Calculated properties

AlZn$_2$CuSc$_4$ (#166) | r2SCAN | states at the Fermi level per eV per atom of its element (Sc 3d) 0.87 | states at the Fermi level per eV per atom of its element (Cu 3d) 0.14 | states at the Fermi level per eV per atom of its element (Zn 3d) 0.016 | states at the Fermi level per eV per atom of its element (Al 3p) 0.24
Ga$_2$Pt$_4$La$_3$ (#12) | r2SCAN | interband ε2 (0.5 eV) 69 | interband ε2 (0.75 eV) 52 | interband ε2 (1 eV) 36 | interband ε2 (1.25 eV) 27 | interband ε2 (1.5 eV) 20 | interband ε2 (2 eV) 14
ZrIrBi (F-43m), 193Ir Mössbauer spectrum | r2SCAN | isomer shift against Ir metal (Ir) 0.26 mm/s | quadrupole splitting (Ir) 0.00 mm/s
Co$_8$Zr$_3$Y (#160) | r2SCAN | elastic constant (C11) 252 GPa | elastic constant (C12) 107 GPa | elastic constant (C13) 94.7 GPa | elastic constant (C33) 257 GPa | elastic constant (C44) 61.8 GPa | elastic constant (C14) -15.7 GPa
Ag$_2$Ba$_4$N (#11) | r2SCAN | nearest neighbours (Ba–N) 2.46 Å | nearest neighbours (Ba–Ag) 3.40 Å
Gd2Pd2Cd (P4/mbm) | r2SCAN | nearest neighbours (Pd–Pd) 2.79 Å | nearest neighbours (Gd–Pd) 2.87 Å | nearest neighbours (Pd–Cd) 3.02 Å
NpCd$_2$HgO$_6$ (#146) | r2SCAN | energy above hull 68 meV/atom | cohesive energy 4.16 eV/atom | density 8.85 g/cm³ | formation energy with spin-orbit coupling -1.783 eV/atom
CaNiZn (P63/mmc) | r2SCAN | energy of formation -0.17 eV/atom
MnCr$_2$MoB$_4$ (#25) | r2SCAN | electrons per atom (filled shells, Mo 4d) 5.2 | band centre from the Fermi level (filled shells, Mo 4d) -3.63 eV | electrons per atom (filled shells, Cr 3d) 5.1 | band centre from the Fermi level (filled shells, Cr 3d) -2.77 eV | electrons per atom (filled shells, Mn 3d) 5.7 | band centre from the Fermi level (filled shells, Mn 3d) -2.79 eV
CaPd5Ge2 (Immm) | r2SCAN | states at the Fermi level 0.40 per eV per atom
MnYbSi (#62) | r2SCAN | wavelength (dip in reflectance) 520 nm | reflectance (dip in reflectance) 44 %
AcCs$_4$O$_4$ (#12) | r2SCAN+rVV10 | field gradient Vzz (Ac) -53.7 ×10²¹ V/m² | field gradient's asymmetry (Ac) 0.94
SrMg2Cu (Cmcm) | r2SCAN | interband ε2 (0.5 eV) 85 | interband ε2 (0.75 eV) 40 | interband ε2 (1 eV) 35 | interband ε2 (1.25 eV) 19 | interband ε2 (1.5 eV) 11 | interband ε2 (2 eV) 15
Pt$_{14}$CrMo (#123) | r2SCAN | states at the Fermi level 1.00 per eV per atom
TcNa$_2$Cl$_2$F$_4$ (#12) | r2SCAN | net moment 0.33 μB/atom
TaHgCsCl$_6$ (#149) | r2SCAN+rVV10 | electrons per atom (filled shells, Cs 5p) 6.0 | band centre from the valence band top (filled shells, Cs 5p) -7.76 eV | electrons per atom (filled shells, Hg 5d) 10 | band centre from the valence band top (filled shells, Hg 5d) -4.04 eV | electrons per atom (filled shells, Ta 5d) 3.3 | electrons per atom (filled shells, Cl 3p) 5.4